DFT results

| Formula | Space group | Case | Functional | Remark | Result |
|---|---|---|---|---|---|
| stannite Cu₂ZnSiTe₄ | I4̄2m | - | r2SCAN | - | volume 27 Å³/atom |
| CoAg | R3̄m | - | LDA | - | magnetic moment 0.8 μB/atom |
| Ca₂MnSe₃ | Cmcm | no spin | PBEsol | - | theoretical band gap 0.0 eV |
| AgCN | R3m | +1% biaxial strain in the (11-20) plane | LDA | doubtful: it relaxed to a cell whose proportions differ from the given one's by over 8% | volume 16 Å³/atom |
| Ti₄AuC₂As | P6̄m2 | - | PET-OMat-S (machine-learned potential) | - | formation energy -0.8 eV/atom |
| Nb₃MoRu₂ | P4/mmm | +1.5% uniaxial strain along [001] | r2SCAN | - | mean transverse strain -0.439 % |
| C10H24Cu2N4O8 | P-1 | - | HSE06+D3(BJ) | not the ground state; doubtful | hole mass (harmonic mean over directions) 2.761 m_e |
| Cr₆PdGa | Pm3̄ | - | TM | - | volume 12 Å³/atom |
| CaCu₂HfS₄ | I222 | at 3 GPa | WC | - | theoretical band gap 0.0 eV |
| C₂H₉N₄Te₄P | Cc | at 2.5 GPa | LDA | - | electron effective mass 1.40 m_e |
| Cr₄Mo₃ | C2/m | +0.75% biaxial strain in the (001) plane | r2SCAN | - | longest distance from Mo to its first shell of neighbours 3.021 Å; strain normal to the (001) plane -0.604 % |
| MgPbMn2Te4 | R3m | on the lattice of MgHgMn2Te4 | r2SCAN | - | largest spin moment on one atom 4.557 μB |
| ordered Zr₀.₅Ti₀.₅N | C2/m | -1.5% uniaxial strain along [100] | PBEsol | - | volume 11 Å³/atom |
| TiTa4Mo | F-43m | - | PBEsol | - | theoretical band gap 0.0 eV |
| GdMnSi | P4/nmm | +0.5% biaxial strain in the (100) plane | PBEsol | - | volume 18 Å³/atom |
| KFeO₆Cl | P312 | at 5 GPa | HSE06 | - | volume 12 Å³/atom |
| Mo₃CAs | Cmcm | - | PBEsol | - | lowest optical phonon at the zone centre (negative if imaginary) 88.23 cm⁻¹ |
| MnP-type MoAs | Pnma | +0.75% uniaxial strain along [010] | PBEsol | - | density of states within about 0.2 eV of the Fermi level 0.571 states/eV per atom; energy relative to the unstrained cell 0.520 meV/atom; uniaxial stress, positive in tension 1.332 GPa |
| Hf₃NbO₈ | Cmmm | - | PBEsol | - | volume 11 Å³/atom |
| Sn5C2Ge3 | R3m | - | GAM | doubtful: it includes the strain energy of another functional's geometry | formation energy 0.7 eV/atom |
| Ba3Au2Zn2P4 | P-3m1 | -1% biaxial strain in the (0001) plane | r2SCAN | - | strain normal to the (0001) plane 0.796 % |
| C₂₂Cl₁₄ | C2/m | - | rVV10 | - | hole mass (harmonic mean over directions) 0.867 m_e |
| ZrTi3Co2Ge2 | Pm | - | r2SCAN | - | reflectance at 589 nm 55.55 %; refractive index at 589 nm 3.462; refractive index at 193 nm 1.664; extinction coefficient at 193 nm 2.115 |
| AgSeO₃ | P2₁/m | on the lattice of AgTeO3 | B1WC | - | theoretical smallest direct gap 1.623 eV |